{"formula": "intermetallic Y₃Pd₈Cu", "sg": "No. 8", "case": "neutral C interstitial (Cᵢ), 36-atom cell", "xc": "optB88-vdW", "DOS near EF (about ±0.4 eV) [states/eV per atom]": 0.455}
{"formula": "intermetallic TaNbWCo₉", "sg": "No. 38", "case": "neutral W antisite on the Co site (WCo) (next to 8 Co, 2 Nb, 1 Ta and 1 W), 24-atom cell", "xc": "PBEsol", "DOS near EF (about ±0.4 eV) [states/eV per atom]": 0.917}
{"formula": "Hf₄Mg₄SbAs₃", "sg": "No. 38", "xc": "HSE06", "DOS near EF (about ±0.4 eV) [states/eV per atom]": 0.355, "excess enthalpy over a mechanical mixture of I4/mmm MgHfSb and I4/mmm MgHfAs [meV per atom]": 14.71}
{"formula": "LiSnS2", "sg": "R-3m", "case": "neutral Li interstitial, 28-atom cell", "xc": "r2SCAN", "remark": "doubtful: the cells may differ in a second way, such as a distortion that only some of them made, so their differences needn't come from the stated change", "DOS near EF (about ±0.4 eV) [states/eV per atom]": 0.149}